Crystal & Case & Functional & Remark & Result \\
\hline
bare silicon (111) in the adatom and rest-atom (2×2) reconstruction & C atom (bonded to 3 H and C; one of 2 alike) of intact adsorbed acetylacetone (enol), coverage 0.65 × 10¹⁴ cm⁻² & r2SCAN ΔSCF on r2SCAN+rVV10 geometries & not checked against measurements; the real surface's full reconstruction is left out; at best metastable, as a reacted form is lower & C 1s binding energy shift referenced to gas-phase 2,4-pentanedione (C bonded to 3 H and C), mean over 2 such atoms -1.72 eV; initial-state part of the C 1s shift (relative to C bonded to 3 H and C in gaseous Hacac, a mean over 2 such atoms) 0.19 eV; final-state (screening) part of the C 1s shift (relative to C bonded to 3 H and C in gaseous Hacac, a mean over 2 such atoms) -1.91 eV \\
HfO2(001) (monoclinic, hydroxylated, bridging OH at 7.6 nm⁻²) & C atom (in C8H25HfN4; bonded to 3 H and N; C-N 1.47 Å; one of 2 alike) of reacted Hf(NMe2)4 (turned into C8H25HfN4 (with H from the slab, on Hf and O)), coverage 0.95 × 10¹⁴ cm⁻² & HSE06 ΔSCF on r2SCAN+rVV10 geometries & not checked against measurements; other products may be lower & core-level C 1s binding-energy shift relative to C bonded to 3 H and N in gaseous Hf(NMe2)4, a mean over 8 such atoms -0.87 eV \\